With PBE, we obtain for ordered Ga0.4Al0.6 (C2/m, #12) a length of lattice vector a of 9.496 Å, a cell length b of 2.945 Å, a c-axis length of 7.137 Å, a crystal density of 4.247 g/cc, an average nearest-neighbour interatomic distance of 2.858 Å and a β (conventional cell) of 120.3 °. With r2SCAN, we obtain for Sc4AlInN6 (C2/m, #12) a length of lattice vector a of 5.484 Å, a cell length b of 9.410 Å, a c-axis length of 5.476 Å, a crystal density of 5.059 g/cc, an average nearest-neighbour interatomic distance of 2.169 Å and a β (conventional cell) of 109.5 °.